Computed values

According to r2SCAN+rVV10, an interstitial Ta atom in tetragonal ordered Mg<sub>0.5</sub>Zn<sub>0.5</sub>Se (No. 115) (alloy with an ordered atomic arrangement) (remark: the spin is unsure; a lower state may be missing) has a Ta site-projected magnetic moment inside the PAW augmentation sphere, defect charge +3 of 1.26 Bohr magnetons, a Ta site-projected magnetic moment inside the PAW augmentation sphere, defect charge +2 of 1.74 Bohr magnetons, a Ta site-projected magnetic moment inside the PAW augmentation sphere, defect charge +1 of 1.27 Bohr magnetons and a Ta site-projected magnetic moment inside the PAW augmentation sphere, defect charge 0 of 0.55 Bohr magnetons.